Calculated properties

Q: What does ωB97M-V/SMD//B3LYP-D4 with 12 explicit outer waters plus a DLPNO-CCSD(T) correction found without them give for the deprotonation of [IrCl(H2O)5]²⁺ in water to give [IrCl(OH)(H2O)4]⁺ and H⁺ (remark: the same calculation in ωB97M-V/SMD missed its lab check; the method's mean absolute error on like measurements is 1.9 log units)?
A: The negative base-10 logarithm of the acid dissociation constant at 25 °C is 3.3.

Task: estimate the ωB97M-V/SMD//B3LYP-D4 with 12 explicit outer waters plus a DLPNO-CCSD(T) correction found without them result for the deprotonation of [Sc(HO2)(H2O)5]²⁺ in water to give [Sc(HO2)(OH)(H2O)4]⁺ and H⁺ (ligand, in any protonation state: peroxide) (remark: the same calculation in ωB97M-V/SMD missed its lab check; the method's mean absolute error on like measurements is 1.9 log units).
Answer: negative base-10 logarithm of the acid dissociation constant at 25 °C 2.9

Task: estimate the LC-ωPBE-D3(BJ)/SMD//B3LYP-D4 with no outer waters and a literature proton hydration energy result for [Ru(C2HO4)(H2O)5]²⁺ = [Ru(C2O4)(H2O)4]⁺ + H2O + H⁺ (aqueous) (ligand, in any protonation state: oxalate) (remark: the same calculation in ωB97M-V/SMD missed its lab check; the method's mean absolute error on like measurements is 4.1 log units).
Answer: negative base-10 logarithm of the acid dissociation constant at 25 °C -8.3

Q: What does r²SCAN-D4/SMD//B3LYP-D4 with no outer waters and a literature proton hydration energy give for the acid dissociation [ZrCl(OH)3(H2O)2] ⇌ [ZrCl(OH)4(H2O)]⁻ + H⁺ in water (remark: the same calculation in ωB97M-V/SMD missed its lab check; the method's mean absolute error on like measurements is 4.0 log units)?
A: The negative base-10 logarithm of the acid dissociation constant at 25 °C is 7.9.

Task: estimate the PBE0-D3(BJ)/SMD//B3LYP-D4 with 12 explicit outer waters result for the aqueous equilibrium [Cu(C2H8N2)(H2O)]⁺ ⇌ [Cu(C2H8N2)(OH)] + H⁺ (ligand, in any protonation state: ethylenediamine) (remark: the same calculation in ωB97M-V/SMD missed its lab check; the method's mean absolute error on like measurements is 2.2 log units).
Answer: negative base-10 logarithm of the acid dissociation constant at 25 °C 6.8

Task: estimate the ωB97M-V/SMD//B3LYP-D4 with no outer waters and a literature proton hydration energy result for the deprotonation of [Ru(NH3)2(H2O)4]²⁺ in water to give [Ru(NH3)2(OH)(H2O)3]⁺ and H⁺ (remark: this method missed its lab check; the method's mean absolute error on like measurements is 4.1 log units).
Answer: negative base-10 logarithm of the acid dissociation constant at 25 °C 10.3 and Δ_rG⦵(25 °C) 59.0 kJ/mol

Task: estimate the r²SCAN-D4/SMD//B3LYP-D4 with no outer waters and a literature proton hydration energy result for the ionization equilibrium [WO(O2)2(OH)(H2O)]⁻ ⇌ H⁺ + [WO(O2)2(OH)2]²⁻ in water (ligand, in any protonation state: peroxide) (remark: the same calculation in ωB97M-V/SMD missed its lab check; the method's mean absolute error on like measurements is 4.0 log units).
Answer: negative base-10 logarithm of the acid dissociation constant at 25 °C 13.7

Q: What does DLPNO-CCSD(T)/CBS//B3LYP-D4 plus ωB97M-V/SMD solvation with no outer waters and a literature proton hydration energy give for the acid dissociation [AuCl3(H2O)] ⇌ [AuCl3(OH)]⁻ + H⁺ in water (remark: the same calculation in ωB97M-V/SMD missed its lab check; the method's mean absolute error on like measurements is 4.4 log units)?
A: The negative base-10 logarithm of the acid dissociation constant at 25 °C is -2.2.

Task: estimate the r²SCAN-D4/SMD//B3LYP-D4 with no outer waters and a literature proton hydration energy result for the acid dissociation [MoF(OH)3(H2O)2] ⇌ [MoF(OH)4(H2O)]⁻ + H⁺ in water (remark: the same calculation in ωB97M-V/SMD missed its lab check; the method's mean absolute error on like measurements is 4.0 log units).
Answer: negative base-10 logarithm of the acid dissociation constant at 25 °C 7.5

Q: What does PBE0-D3(BJ)/SMD//B3LYP-D4 with no outer waters and a literature proton hydration energy give for the loss of H⁺ and H2O from [Sn(H2PO4)(H2O)4]⁺ to give [Sn(HPO4)(H2O)3] in water (ligand, in any protonation state: phosphate) (remark: the same calculation in ωB97M-V/SMD missed its lab check; the method's mean absolute error on like measurements is 4.1 log units)?
A: The negative base-10 logarithm of the acid dissociation constant at 25 °C is 0.6.

Task: estimate the r²SCAN-D4/SMD//B3LYP-D4 with 12 explicit outer waters result for the deprotonation of [Cd(NH2OH)(H2O)5]²⁺ in water to give [Cd(NH2OH)(OH)(H2O)4]⁺ and H⁺ (ligand, in any protonation state: hydroxylamine) (remark: the same calculation in ωB97M-V/SMD missed its lab check; the method's mean absolute error on like measurements is 2.6 log units).
Answer: negative base-10 logarithm of the acid dissociation constant at 25 °C 6.1

Q: What does r²SCAN-D4/SMD//B3LYP-D4 with no outer waters and a literature proton hydration energy give for [Fe(NH3)3(H2O)3]²⁺ = [Fe(NH3)3(OH)(H2O)]⁺ + H2O + H⁺ (aqueous) (remark: the same calculation in ωB97M-V/SMD missed its lab check; the method's mean absolute error on like measurements is 4.0 log units)?
A: The negative base-10 logarithm of the acid dissociation constant at 25 °C is 8.8.

Q: What does r²SCAN-D4/SMD//B3LYP-D4 with 12 explicit outer waters give for the aqueous equilibrium [CoF(H2O)5]⁺ ⇌ [CoF(OH)(H2O)4] + H⁺ (remark: the same calculation in ωB97M-V/SMD missed its lab check; the method's mean absolute error on like measurements is 2.6 log units)?
A: The negative base-10 logarithm of the acid dissociation constant at 25 °C is 7.2.

Task: estimate the r²SCAN-D4/SMD//B3LYP-D4 with no outer waters and a literature proton hydration energy result for the ionization equilibrium [Si(C6H6O7)(OH)3]⁻ ⇌ H⁺ + [Si(C6H5O7)(OH)3]²⁻ in water (ligand, in any protonation state: citrate) (remark: the same calculation in ωB97M-V/SMD missed its lab check; the method's mean absolute error on like measurements is 4.0 log units).
Answer: negative base-10 logarithm of the acid dissociation constant at 25 °C 6.1

Task: estimate the r²SCAN-D4/SMD//B3LYP-D4 with 12 explicit outer waters result for the aqueous equilibrium [Zr(C2O4)(OH)2(H2O)3] ⇌ [Zr(C2O4)(OH)3(H2O)]⁻ + H2O + H⁺ (ligand, in any protonation state: oxalate) (remark: the same calculation in ωB97M-V/SMD missed its lab check; the method's mean absolute error on like measurements is 2.6 log units).
Answer: negative base-10 logarithm of the acid dissociation constant at 25 °C 4.2

Task: estimate the r²SCAN-D4/SMD//B3LYP-D4 with no outer waters and a literature proton hydration energy result for [Y(OH)(H2O)7]²⁺ = [Y(OH)2(H2O)5]⁺ + H2O + H⁺ (aqueous) (remark: the same calculation in ωB97M-V/SMD missed its lab check; the method's mean absolute error on like measurements is 4.0 log units).
Answer: negative base-10 logarithm of the acid dissociation constant at 25 °C 9.6